r2SCAN+rVV10 run on LaMg(100)/Au(111) stack finished: work of separation = 3.38 J/m², shortest distance across = 2.63 Å, contact potential = -2.71 eV